Compound & Symmetry & Case & Theory & Result \\
\hline
NbW2 & P-3m1 & - & PBEsol & density of states within about 0.2 eV of the Fermi energy 0.443 states/eV per atom; mean carrier speed at the Fermi energy 8.202 10⁵ m/s; orientationally averaged unscreened plasma frequency 7.772 eV; basal-plane Drude plasma energy ħω_p 7.825 eV; Drude plasma frequency for light polarized along c 7.666 eV; bulk resistivity × MFP, directional mean 7.909 10⁻¹⁶ Ω m² \\
ordered PtSe$_{0.5}$Te$_{0.5}$ & - & ultrathin sheet & PBE & density of states within about 0.2 eV of the Fermi energy 0.677 states/eV per atom \\
WNbTe4 & - & nanosheet & PBE & density of states within about 0.2 eV of the Fermi energy 0.678 states/eV per atom \\
D022 MoAl$_3$ & - & - & r²SCAN & density of states within about 0.2 eV of the Fermi energy 0.663 states/eV per atom; mean carrier speed at the Fermi energy 3.624 10⁵ m/s \\
Ba$_2$ZrNbO$_6$ & No. 123 & - & r²SCAN & density of states within about 0.2 eV of the Fermi energy 0.270 states/eV per atom \\
rock-salt SiC & Fm-3m & - & PBE & density of states within about 0.2 eV of the Fermi energy 0.149 states/eV per atom; mean carrier speed at the Fermi energy 5.076 10⁵ m/s \\
TiTaSi2 & Pmm2 & - & LDA & density of states within about 0.2 eV of the Fermi energy 0.582 states/eV per atom \\
Mn3Fe3Sn2 & P-6m2 & - & r²SCAN & density of states within about 0.2 eV of the Fermi energy 0.816 states/eV per atom; spin polarization near E$_F$ -34.12 %; maximum local spin moment 3.117 μ_B \\